gaseous SnMe3(Me-amd), name: (N,N'-dimethylacetamidinato)trimethyltin
functional: G0W0@ωB97X-D3(BJ)//ωB97X-D3(BJ)
remark: not checked against measurements
ionization energy of occupied level 20, counted from the highest, degenerate levels grouped: 22.7 eV
ionization energy of occupied level 21, counted from the highest, degenerate levels grouped: 23.5 eV
ionization energy of occupied level 22, counted from the highest, degenerate levels grouped: 26.4 eV
ionization energy of occupied level 23, counted from the highest, degenerate levels grouped: 28.7 eV

gaseous GaCl3(py), name: trichloro(pyridine)gallium
functional: G0W0@ωB97X-D3(BJ)//ωB97X-D3(BJ)
remark: not checked against measurements
ionization energy of occupied level 20, counted from the highest, degenerate levels grouped: 26.8 eV
ionization energy of occupied level 21, counted from the highest, degenerate levels grouped: 26.8 eV
ionization energy of occupied level 22, counted from the highest, degenerate levels grouped: 26.9 eV
ionization energy of occupied level 23, counted from the highest, degenerate levels grouped: 30.9 eV

gaseous ZnMe(Me-amd), name: (N,N'-dimethylacetamidinato)(methyl)zinc
functional: G0W0@ωB97X-D3(BJ)//ωB97X-D3(BJ)
remark: not checked against measurements
ionization energy of occupied level 20, counted from the highest, degenerate levels grouped: 23.7 eV
ionization energy of occupied level 21, counted from the highest, degenerate levels grouped: 26.4 eV
ionization energy of occupied level 22, counted from the highest, degenerate levels grouped: 28.9 eV

gaseous ZnCl(acac), name: (acetylacetonato)chlorozinc
functional: G0W0@ωB97X-D3(BJ)//ωB97X-D3(BJ)
remark: not checked against measurements
ionization energy of occupied level 20, counted from the highest, degenerate levels grouped: 18.2 eV
ionization energy of occupied level 21, counted from the highest, degenerate levels grouped: 18.8 eV
ionization energy of occupied level 22, counted from the highest, degenerate levels grouped: 20.0 eV
ionization energy of occupied level 23, counted from the highest, degenerate levels grouped: 23.1 eV
ionization energy of occupied level 24, counted from the highest, degenerate levels grouped: 23.8 eV
ionization energy of occupied level 25, counted from the highest, degenerate levels grouped: 24.5 eV

gaseous Sn(OtBu)2, name: bis(tert-butoxo)tin
functional: G0W0@ωB97X-D3(BJ)//ωB97X-D3(BJ)
remark: not checked against measurements
ionization energy of occupied level 20, counted from the highest, degenerate levels grouped: 22.1 eV
ionization energy of occupied level 21, counted from the highest, degenerate levels grouped: 22.5 eV
ionization energy of occupied level 22, counted from the highest, degenerate levels grouped: 24.5 eV
ionization energy of occupied level 23, counted from the highest, degenerate levels grouped: 29.6 eV

gaseous SnMe3(NEt2), name: (diethylamido)trimethyltin
functional: G0W0@ωB97X-D3(BJ)//ωB97X-D3(BJ)
remark: not checked against measurements
ionization energy of occupied level 20, counted from the highest, degenerate levels grouped: 27.0 eV